With r2SCAN+rVV10, we obtain for a Ti atom (in C4H12N2Ti; bonded to 2 N, and to 2 O of the surface) of the adsorbed product of the step O-H* + O-Ti(NMe2)3* → (O)2Ti(NMe2)2* + HNMe2 (earlier: Ti(NMe2)4 binds at O-H and loses NMe2 as HNMe2) on hydroxyl-terminated hexagonal La₂O₃(0001) with a surface OH density of 10.0 nm⁻² (coverage 0.83 per nm²) (remark: one of several forms of this termination; the surface is metastable, as it has a lower form; the product may have lower forms) a bond length Ti-N of 1.97 Å, a bond length Ti-O (to the surface) of 1.77 Å and a height above the adsorbate-free surface's top heavy atom of 1.1 Å.